DFT results

GGA-PBEsol run on AgCuNi4Sn2 (P4/mmm), uniaxial [100] strain of -0.5% finished: c-axis length = 6.354 angstrom, crystal density = 9.918 g/cc, average nearest-neighbor distance = 2.574 angstrom, shortest Ag–X distance (X in the first shell) = 2.654 angstrom, longest center-to-vertex distance in the Ag coordination polyhedron = 3.177 angstrom, ⟨ε⊥⟩ = 0.236 %
PBE+SOC run on PtSi4TaTi2 (Pmmm) finished: density of states N(E) averaged over approximately EF ± 0.2 eV = 0.741 states/eV per atom
LDA run on Co2KMg9 (P6/mmm) finished: volume = 23.0 A^3/atom
GGA-PBE run on Pb2NbTiO6 (P4/mmm) finished: density of states N(E) averaged over approximately EF ± 0.2 eV = 0.254 states/eV per atom, degree of spin polarisation around EF = 2.79 %, maximum site-projected spin moment = 0.076 μB